{"compound": "clean Mo(110) surface versus an a-SiO2 surface with 4.1 OH groups per nm²", "system": "initial uptake of AlCl3 with no inhibitor, precursor at 10 Pa", "method": "transition-state theory on rev-vdW-DF2//r2SCAN+rVV10 (no better than guessing on published processes)", "remark": "this method missed its lab check on sticking probabilities; first steps on ideal surfaces, not a film's selectivity; one patch of a glass that a learned potential made; the reference surface relaxed to a lower form; the slab has a lower form; this approach missed its lab check on selectivity; uptake on Mo(110) may be too high; uptake on SiO2 may be too high", "log10 of the Mo(110)/SiO2 uptake rate ratio at 150 °C": 0.0, "log10 of the Mo(110)/SiO2 uptake rate ratio at 250 °C": 0.0, "log10 of the Mo(110)/SiO2 uptake rate ratio at 350 °C": 0.0}